{"compound": "AuAgNa6O2", "space_group": "P-6m2, no. 187", "method": "DFT-r2SCAN", "remark": "without LO-TO splitting", "top optical phonon [cm-1]": 510}
{"compound": "Ag4RuTi3", "space_group": "P4/mmm, no. 123", "method": "OFR2", "remark": "doubtful: it includes the strain energy of another functional's geometry", "energy of formation [eV/atom]": -0.11}